Calculated properties

Q: What does PBEsol give for ordered Mn₃GaSn₀.₅Si₁.₅ [Cmmm]?
A: The mean distance from Sn to its 12 nearest neighbours is 2.733 Å.

Q: What does PBEsol give for Pd₃Au₃Cu₃In₂Sn [P1̄]?
A: The mean distance from Sn to its 12 nearest neighbours is 2.814 Å.